crystal; space group; functional; mean atomic volume [A^3/atom]
cubic Nb6PdGa; Pm-3; GGA-PBEsol; 16.8